Computed values

With DFT-r2SCAN, we obtain for a Ru$_{2}$FeSi(111) slab (space group Fm$\bar{3}$m, No. 225) (top layer a half layer of Si, then Ru) a workfunction of 4.71 eV.

With r2SCAN+rVV10, we obtain for a lithium tellurite(001) slab (space group C2/c, No. 15) (top layer Te, then O) a cleavage energy E$_{cl}$ of 19.5 meV/Å^2 and an isotropic surface stress f (tensile positive) of 0.0 N/m.